Formula & Symmetry & System & expt. & Theory & Result \\
\hline
Li2PbO2 & C2/c & - & - & PBE & volumetric mass density 5.587 g cm⁻³; average nearest-neighbor distance ⟨dNN⟩ 1.906 Å; lattice parameter along the a axis 7.594 Å; lattice parameter b 8.844 Å; c lattice constant 5.845 Å; conventional unit cell angle β 130.0 ° \\
SnCdS2 & P4mm & - & - & rev-vdW-DF2 & volumetric mass density 5.030 g cm⁻³; average nearest-neighbor distance ⟨dNN⟩ 2.644 Å; lattice parameter along the a axis 5.030 Å; c lattice constant 3.852 Å; average Cd-site bond length (4 nearest neighbors) 2.585 Å \\
Mg6S4TeSe & R3 & - & - & PBEsol & volumetric mass density 2.700 g cm⁻³; average nearest-neighbor distance ⟨dNN⟩ 2.481 Å; lattice parameter along the a axis 7.178 Å; c lattice constant 19.87 Å; average Mg-site bond length (4 nearest neighbors) 2.527 Å \\
Y2GaAlN4 & P3m1 & - & - & PBE & volumetric mass density 4.633 g cm⁻³; average nearest-neighbor distance ⟨dNN⟩ 2.018 Å; lattice parameter along the a axis 3.524 Å; c lattice constant 11.02 Å; average Y-site bond length (4 nearest neighbors) 2.211 Å \\
Cr3Si-type V3Pt & - & ε_biax = +1.5% in the (110) plane & - & PBE & volumetric mass density 10.21 g cm⁻³; average nearest-neighbor distance ⟨dNN⟩ 2.478 Å; shortest bond length from Pt to its first coordination sphere 2.674 Å; maximum first-shell bond length around platinum 2.720 Å; relative change in the (110) interplanar spacing -1.285 % \\
ZrTaSi2 & Pmc21 & - & - & PBEsol & volumetric mass density 8.494 g cm⁻³; average nearest-neighbor distance ⟨dNN⟩ 2.531 Å; lattice parameter along the a axis 3.753 Å; lattice parameter b 5.122 Å; c lattice constant 6.679 Å; average Ta-site bond length (7 nearest neighbors) 2.693 Å \\
Hf2MoN3 & P-3m1 & - & - & PBE & volumetric mass density 12.25 g cm⁻³; average nearest-neighbor distance ⟨dNN⟩ 2.220 Å; lattice parameter along the a axis 3.197 Å; c lattice constant 7.579 Å; average Mo-site bond length (6 nearest neighbors) 2.227 Å \\
Cd2PCl & R-3m & - & - & PBE & volumetric mass density 5.226 g cm⁻³; average nearest-neighbor distance ⟨dNN⟩ 2.769 Å; lattice parameter along the a axis 4.047 Å; c lattice constant 19.57 Å; average P-site bond length (6 nearest neighbors) 2.677 Å \\
ZrMo2NbN4 & Cmmm & - & - & PBEsol & volumetric mass density 8.589 g cm⁻³; average nearest-neighbor distance ⟨dNN⟩ 2.169 Å; lattice parameter along the a axis 6.172 Å; lattice parameter b 8.730 Å; c lattice constant 3.100 Å; average Mo-site bond length (6 nearest neighbors) 2.186 Å \\
PbTl2C2 & P-3m1 & - & - & rev-vdW-DF2 & volumetric mass density 10.98 g cm⁻³; average nearest-neighbor distance ⟨dNN⟩ 2.530 Å; lattice parameter along the a axis 3.627 Å; c lattice constant 8.494 Å; average Pb-site bond length (6 nearest neighbors) 2.510 Å \\
CuPt-ordered GaInSb2 & R3m & - & - & PBEsol & volumetric mass density 5.624 g cm⁻³; average nearest-neighbor distance ⟨dNN⟩ 2.694 Å \\
Sn2NbSe3Te3 & P3m1 & - & - & PBE+D3(BJ) & volumetric mass density 6.758 g cm⁻³; average nearest-neighbor distance ⟨dNN⟩ 2.765 Å; lattice parameter along the a axis 3.781 Å; c lattice constant 18.85 Å; average Nb-site bond length (6 nearest neighbors) 2.739 Å \\
In2AlAs3 & Cm & Cm-ordered & - & PBE & volumetric mass density 4.863 g cm⁻³; average nearest-neighbor distance ⟨dNN⟩ 2.557 Å; lattice parameter along the a axis 7.382 Å; lattice parameter b 12.79 Å; c lattice constant 7.385 Å; conventional unit cell angle β 109.4 ° \\
calcium metaniobate (CaNb2O6) & R3 & - & CaNb2O6 (Pbcn): density = 4.72 g/cm³ & PBEsol & volumetric mass density 4.680 g cm⁻³; average nearest-neighbor distance ⟨dNN⟩ 1.958 Å; lattice parameter along the a axis 10.24 Å; c lattice constant 11.32 Å; average distance from the Ca site to its first coordination shell 2.588 Å \\
LaKO2 & P63/mmc & - & LaKO2 (α-NaFeO2 type, R-3m): density = 4.68 g/cm³ (powder, directly measured, not X-ray density) & PBEsol & volumetric mass density 4.014 g cm⁻³; average nearest-neighbor distance ⟨dNN⟩ 2.441 Å; lattice parameter along the a axis 3.745 Å; c lattice constant 14.30 Å; average La-site bond length (6 nearest neighbors) 2.439 Å \\
cubic perovskite rubidium magnesium fluoride & Pm-3m & - & - & PBE & volumetric mass density 3.933 g cm⁻³; average nearest-neighbor distance ⟨dNN⟩ 2.236 Å; lattice parameter along the a axis 4.129 Å; average Rb-site bond length (12 nearest neighbors) 2.920 Å \\